Task: estimate the SevenNet-l3i5 (machine-learned potential) result for Cs2CrFeCl6 (C2/m).
Answer: θD from elastic constants 125.9 K

Task: estimate the PBEsol result for ordered In0.25Al0.625Ga0.125As (Imm2).
Answer: hole conductivity effective mass (directional harmonic mean) 0.157 m_e and formation energy referenced to the Amm2 phases of InGa3As4 and InAl3As4 0.669 meV/atom

Q: What does PBE give for the V_Pd^{0} defect (site 2 of 3) in PtPd5Si3 (Amm2) (36-atom cell)?
A: The mean outward NN displacement Δr around the defect is -0.042 Å and the largest host-atom relaxation distance is 0.299 Å.

Q: What does PBE give for an ordered NiGe0.5Si0.5(010) slab (P2_1/m) (8.4 Å film)?
A: The calculated band gap is 0.00 eV.

Q: What does HSE06@PBE give for a Li4C2PN3(110) slab (Amm2) (4.0 Å film)?
A: The EA is 1.41 eV.

Q: What does WC give for the (100) surface of InAlO3 (C2/m) (6.3 Å film)?
A: The ionisation energy is 6.84 eV.

Q: What does rSCAN give for the Si_Mn^{0} defect in lithium manganese silicate (Li2MnSiO4) (Fmm2) (32-atom cell)?
A: The M_tot per cell is 5 Bohr magnetons and the largest on-site spin moment is 4.465 Bohr magnetons.

Task: estimate the PBEsol result for the H_i^{0} defect in cubic manganese hexafluorozirconate (Fm-3m) (32-atom cell, from the pure elements).
Answer: formation energy 2.31 eV

Task: estimate the PET-MAD-S 1.6 (machine-learned potential) result for Cu2HgZn (Pmmm).
Answer: isotropic shear modulus μ (Hill approximation) 29.75 GPa, E_Hill 81.58 GPa, Poisson's ratio (Hill) 0.371, polycrystalline P-wave velocity 3.564 km s⁻¹, speed of sound (shear waves, polycrystal) 1.614 km s⁻¹ and θD from elastic constants 223.3 K

Task: estimate the PBE result for a Zn2AsI(11-20) slab (P3m1) (8.3 Å film).
Answer: EA 3.53 eV

Task: estimate the PBEsol result for a FeB-type YNi(010) slab (8.1 Å film).
Answer: electronic DOS in a window of about ±0.2 eV centered on the Fermi energy 0.749 states/eV per atom

Q: What does LDA give for a sheet of W2Mo2S5Se3 (Cm) (1 layer) (remark: doubtful: it includes the strain energy of another functional's geometry)?
A: The ΔHf is -0.86 eV/atom.

Q: What does PBE give for a rock-salt hafnium nitride(001) slab (Fm-3m) (9.0 Å film)?
A: The electronic DOS in a window of about ±0.2 eV centered on the Fermi energy is 0.409 states/eV per atom.

Task: estimate the PBE+D3(BJ) result for a freestanding sheet of Janus SnSSe (3 layers).
Answer: mean nearest-neighbour distance 2.639 Å, vertical height h between the lowest and highest atoms 14.93 Å and average layer-to-layer distance 5.925 Å

Q: What does PBEsol give for a neutral S vacancy (next to 3 Hf) in a sheet of Hf2SnS6 (27-atom cell)?
A: The vertical height h between the lowest and highest atoms is 3.106 Å, the mean outward NN displacement Δr around the defect is 0.311 Å and the largest host-atom relaxation distance is 0.511 Å.

Task: estimate the PBEsol+D3(BJ) result for Cs3HF2 (Immm) (remark: doubtful: it includes the strain energy of another functional's geometry).
Answer: ΔHf -1.92 eV/atom

Q: What does RPBE give for a SrZn2Ag(110) slab (P4/mmm) (12.1 Å film)?
A: The electronic DOS in a window of about ±0.2 eV centered on the Fermi energy is 0.500 states/eV per atom.

Task: estimate the PET-OMAD-S (machine-learned potential) result for the Al_Si defect (site 1 of 8) in Ti7PtSi8 (Pm) (1 in 16).
Answer: substitution energy E_sub 0.41 eV

Q: What does PET-MAD-S 1.6 (machine-learned potential) give for GaAlNAs (P3m1)?
A: The ΔHf is -0.46 eV/atom.

Task: estimate the SevenNet-l3i5 (machine-learned potential) result for the Mo_Nb defect in niobium carbide (NbC) (I4/mmm) (under -0.8% of biaxial strain in the (001) plane, 1 in 16).
Answer: substitution energy E_sub 1.11 eV

Q: What does r2SCAN+rVV10 give for TaCo2 (Fd-3m)?
A: The electronic DOS in a window of about ±0.4 eV centered on the Fermi energy is 0.998 states/eV per atom, the spin polarisation in the vicinity of the Fermi level is 1.57 % and the largest on-site spin moment is 1.396 Bohr magnetons.

Task: estimate the WC result for ordered Mg0.75Zn0.25Se0.5S0.5 (Cmmm) (remark: doubtful: it includes the strain energy of another functional's geometry).
Answer: formation energy referenced to the Cmmm phases of Mg3ZnS4 and Mg3ZnSe4 27.01 meV/atom

Task: estimate the PBE+D3(BJ) result for a sheet of 3R-NbSe2 (R3m) (2 layers).
Answer: cleavage energy Ecl 0.63 J m⁻²

Task: estimate the revPBE result for a freestanding sheet of ZrSnS2Te2 (remark: doubtful).
Answer: WF 5.03 eV

Q: What does PBE give for an ordered Zr0.5Ti0.5O2(001) slab (P2_1) (10.3 Å film)?
A: The ionisation energy is 4.31 eV.

Task: estimate the PBE+D3(BJ) result for cesium silver bismuth iodide double perovskite.
Answer: ΔHf -1.25 eV/atom

Q: What does optB88-vdW give for the V_Ca^{0} defect in infinite-layer CaCuO2 (32-atom cell, from the pure elements) (remark: doubtful: it includes the strain energy of another functional's geometry)?
A: The formation energy is 6.89 eV.

Q: What does PBE give for the Pd_Se^{0} defect in LaPd3Se4 (Pm-3n) (32-atom cell, from the pure elements)?
A: The formation energy is 2.00 eV.

Task: estimate the PBE result for an ordered Ga0.25Al0.75P0.25As0.75(11-20) slab (R3m) (10.0 Å film).
Answer: EA 4.45 eV

Q: What does PBEsol give for the (001) surface of Ta (Im-3m) (8.3 Å film)?
A: The electronic DOS in a window of about ±0.2 eV centered on the Fermi energy is 0.830 states/eV per atom.

Task: estimate the PET-MAD-S 1.6 (machine-learned potential) result for ordered Na0.5Li0.5InTe2 (I422).
Answer: ΔHf -0.70 eV/atom

Task: estimate the r2SCAN result for ZrSiC2 (R3m).
Answer: hole conductivity effective mass (directional harmonic mean) 0.819 m_e